α-cristobalite SiO2(101) with 4.9 single silanols per nm², O atom (in a molecule with no bond to the surface; bonded to C and Si; accepting an H bond from O; one of 4 alike) of intact adsorbed Si(OEt)4, coverage 0.61 per nm²
functional: r2SCAN on r2SCAN+rVV10 geometries
ground-state partial charge on O from Bader analysis: -1.38 e
Bader charge on core-ionised O, counting the hole's positive charge: -0.77 e
adsorbate Bader electron gain in the core-hole state (overstates charge transfer): 0.05
full span of initial-state O 1s XPS shifts within the set of like atoms (highest − lowest): 0.20 eV